First-principles data

Q: What does LAK ΔSCF on r2SCAN geometries give for a Ga atom (neighbours O at 1.82, 1.83, 1.86 and 1.94 Å; nearest metal In at 2.91 Å; 2.67 Å from the defect) at interstitial H (charge +1; as a hydroxyl; nearest metals Zn at 2.4 Å, In at 2.6 Å, Ga at 2.7 Å, In at 3.1 Å and In at 3.1 Å) in amorphous mixed oxide of indium, gallium and zinc in the atomic proportions 3:1:1 (remark: not checked against measurements; a learned potential made the glass; without the cell's charged background, about 0.2 eV higher per unit of positive charge)?
A: The core-level Ga 2p binding-energy shift (relative to its element's mean in the defect-free film) is 0.27 eV.

Q: What does GGA-PBEsol give for the band of the wag of SiH2 bonded to Cl and Si (one mode per cell) at the reacting site after the step SiH2Cl2(g) → SiH2Cl* + Cl* (at an adatom and the nearest rest atom (bare Si and bare Si)) on clean Si(111)-2×2 with adatoms (cell area 1.5 nm²) (remark: not checked against measurements; the product may have lower forms; rough, from few k-points)?
A: The infrared intensity (per cell, summed over both in-plane directions) is 35 km/mol.

Q: What does r2SCAN+rVV10//rev-vdW-DF2 give for the surface reaction cyclo[CH(SiH)CHCHCHCH](ads) → cyclo[CH(Si)CHCHCHCH](ads) + H(ads) on MnP-type RhSi(011) (Si termination, b < a < c setting) (remark: the same calculation in rev-vdW-DF2 missed its lab check)?
A: The activation barrier from the adsorbed reactant is 0.56 eV.

Q: What does scalar-relativistic Hartree-Fock give for a two-atom system of uncharged O and Co in free space (lowest state identified, atoms colliding head-on, vs. initial relative kinetic energy) (remark: not checked against measurements)?
A: The distance of closest approach (at 3 eV) is 1.375 Å, the distance of closest approach (at 10 eV) is 1.185 Å, the distance of closest approach (at 30 eV) is 0.970 Å, the distance of closest approach (at 100 eV) is 0.731 Å, the distance of closest approach (at 300 eV) is 0.550 Å and the distance of closest approach (at 1000 eV) is 0.3798 Å.